DFT results

We ran DFT-r2SCAN on BaSrHf2O6 in Fm-3m (-3.6% biaxial (001) strain at constant perpendicular cell length) and found that its average nearest-neighbor distance ⟨dNN⟩ is 2.173 angstrom, its shortest center-to-vertex distance in the Ba coordination polyhedron is 2.819 angstrom and its d_max from Ba to its first coordination shell is 2.872 angstrom.
We ran DFT-PBEsol on TiFeO3 in R3c (+2.25% biaxial strain in the (0001) plane, other dimensions held) and found that its average nearest-neighbor distance ⟨dNN⟩ is 1.941 angstrom, its shortest center-to-vertex distance in the Fe coordination polyhedron is 2.063 angstrom and its d_max from Fe to its first coordination shell is 2.151 angstrom.
We ran DFT-PBE on MgCd3Zn2O6 in P3m1 (+1.12% shear deformation between [11-20] and [1-100]) and found that its average nearest-neighbor distance ⟨dNN⟩ is 2.061 angstrom, its shortest center-to-vertex distance in the Cd coordination polyhedron is 2.183 angstrom and its d_max from Cd to its first coordination shell is 2.240 angstrom.
When SnCuO2 in P4mm is calculated with PBE+D3(BJ), the average nearest-neighbor distance ⟨dNN⟩ is 2.032 angstrom, the unit-cell parameter a is 3.848 angstrom and the average of the 4 shortest interatomic distances from the Cu site is 1.955 angstrom.
We ran DFT-PBE on Ca2Ga2O5 in Ima2 (keeping the Ca2In2O5 lattice) and found that its average nearest-neighbor distance ⟨dNN⟩ is 2.056 angstrom and its average distance from the Ga site to its first coordination shell is 2.056 angstrom.
We ran DFT-PBE on a 2D slab of PtS2 and found that its average nearest-neighbor distance ⟨dNN⟩ is 2.400 angstrom, its out-of-plane distance between the outermost atoms is 2.456 angstrom, its unit-cell parameter a is 3.571 angstrom and its average of the 3 shortest interatomic distances from the S site is 2.400 angstrom.
When AgAu2 in Immm (-4.5% biaxial strain in the (001) plane, other dimensions held) is calculated with DFT-PBEsol, the average nearest-neighbor distance ⟨dNN⟩ is 2.725 angstrom, the shortest center-to-vertex distance in the Au coordination polyhedron is 2.725 angstrom and the d_max from Au to its first coordination shell is 2.893 angstrom.
When a 2D slab of ZrSnSe2Te2 (uniaxial Δa/a0 = +4.8% at fixed transverse dimensions, with a the shortest lattice vector) is calculated with DFT-PBEsol, the average nearest-neighbor distance ⟨dNN⟩ is 2.797 angstrom, the out-of-plane distance between the outermost atoms is 3.597 angstrom, the shortest center-to-vertex distance in the Sn coordination polyhedron is 2.812 angstrom and the d_max from Sn to its first coordination shell is 2.929 angstrom.
When BaCaSn2O6 in P4/mmm (-2.4% biaxial (001) strain at constant perpendicular cell length) is calculated with DFT (LDA), the average nearest-neighbor distance ⟨dNN⟩ is 2.141 angstrom, the shortest center-to-vertex distance in the O coordination polyhedron is 1.972 angstrom and the d_max from O to its first coordination shell is 2.052 angstrom.
We ran rVV10 on GeCr2SiTe6 in R3 (+2.25% shear strain between [1-100] and [11-20]) and found that its average nearest-neighbor distance ⟨dNN⟩ is 2.595 angstrom, its shortest center-to-vertex distance in the Ge coordination polyhedron is 2.369 angstrom and its d_max from Ge to its first coordination shell is 2.663 angstrom.
When Fe5Pt3 in Im-3m (keeping the Fe5Co3 lattice) is calculated with DFT-PBE, the average nearest-neighbor distance ⟨dNN⟩ is 2.470 angstrom and the average of the 8 shortest interatomic distances from the Pt site is 2.470 angstrom.
When RhCo3 in P21/m (-4.5% biaxial (100) strain at constant perpendicular cell length) is calculated with DFT (LDA), the average nearest-neighbor distance ⟨dNN⟩ is 2.338 angstrom, the shortest center-to-vertex distance in the Rh coordination polyhedron is 2.345 angstrom and the d_max from Rh to its first coordination shell is 2.572 angstrom.
When PdPt2 in P-3m1 (on the lattice of PdNi2) is calculated with DFT-PBEsol, the average nearest-neighbor distance ⟨dNN⟩ is 2.527 angstrom and the average of the 12 shortest interatomic distances from the Pt site is 2.574 angstrom.
When defect chalcopyrite CdIn2Te4 (ε = +1.6% along [001], all other strain components zero) is calculated with DFT-PBEsol, the average nearest-neighbor distance ⟨dNN⟩ is 2.815 angstrom, the shortest center-to-vertex distance in the Cd coordination polyhedron is 2.828 angstrom and the d_max from Cd to its first coordination shell is 2.828 angstrom.
When a 2D slab of BiAsSe2Te (-1% in-plane biaxial strain) is calculated with DFT-PBE, the average nearest-neighbor distance ⟨dNN⟩ is 2.811 angstrom, the out-of-plane distance between the outermost atoms is 7.129 angstrom, the shortest center-to-vertex distance in the Te coordination polyhedron is 2.982 angstrom and the d_max from Te to its first coordination shell is 3.256 angstrom.
We ran PBE+D3(BJ) on NbPt2Se6 in C2/m (keeping the NbPt2S6 lattice) and found that its average nearest-neighbor distance ⟨dNN⟩ is 2.520 angstrom and its average of the 3 shortest interatomic distances from the Se site is 2.545 angstrom.
We ran rVV10 on PbGeSe2 in P-6m2 (keeping the CdGeSe2 lattice) and found that its average nearest-neighbor distance ⟨dNN⟩ is 2.726 angstrom and its average of the 4 shortest interatomic distances from the Pb site is 2.883 angstrom.
When Hf2N2O in Cm (+6.75% shear deformation between [010] and [100]) is calculated with DFT-PBEsol, the average nearest-neighbor distance ⟨dNN⟩ is 2.089 angstrom, the shortest center-to-vertex distance in the Hf coordination polyhedron is 2.030 angstrom and the d_max from Hf to its first coordination shell is 2.678 angstrom.
We ran DFT-r2SCAN on HfZrWC in P-6m2 (ε = -3% along [0001], all other strain components zero) and found that its average nearest-neighbor distance ⟨dNN⟩ is 2.398 angstrom, its shortest center-to-vertex distance in the Zr coordination polyhedron is 3.031 angstrom and its d_max from Zr to its first coordination shell is 3.164 angstrom.
We ran DFT-PBEsol on a 2D slab of MgPbO2 (+2% in-plane biaxial strain) and found that its average nearest-neighbor distance ⟨dNN⟩ is 2.160 angstrom, its out-of-plane distance between the outermost atoms is 10.52 angstrom, its shortest center-to-vertex distance in the O coordination polyhedron is 2.025 angstrom and its d_max from O to its first coordination shell is 2.336 angstrom.
We ran DFT-r2SCAN on Mg3GaAlO6 in R3m (ε = +1.5% along [0001], all other strain components zero) and found that its average nearest-neighbor distance ⟨dNN⟩ is 1.945 angstrom, its shortest center-to-vertex distance in the Al coordination polyhedron is 2.052 angstrom and its d_max from Al to its first coordination shell is 2.052 angstrom.
We ran DFT-PBE on a 2D slab of Sb2SeTe2 (-0.5% in-plane biaxial strain) and found that its average nearest-neighbor distance ⟨dNN⟩ is 3.003 angstrom, its out-of-plane distance between the outermost atoms is 7.133 angstrom, its shortest center-to-vertex distance in the Sb coordination polyhedron is 2.996 angstrom and its d_max from Sb to its first coordination shell is 3.032 angstrom.
When a 2D slab of NbCoTe2 (-1% in-plane biaxial strain) is calculated with DFT-PBEsol, the average nearest-neighbor distance ⟨dNN⟩ is 2.508 angstrom, the out-of-plane distance between the outermost atoms is 4.702 angstrom, the shortest center-to-vertex distance in the Co coordination polyhedron is 2.448 angstrom and the d_max from Co to its first coordination shell is 2.818 angstrom.
When PtNi3Si4 in Cmc21 (ε = +1.6% along [010], all other strain components zero) is calculated with DFT-PBE, the average nearest-neighbor distance ⟨dNN⟩ is 2.332 angstrom, the shortest center-to-vertex distance in the Ni coordination polyhedron is 2.315 angstrom and the d_max from Ni to its first coordination shell is 2.837 angstrom.